First-principles data

HSE06 run on AuSO4 (gold(II) sulfate) in Pbca, #61 finished: computed layer band gap = 3.24 eV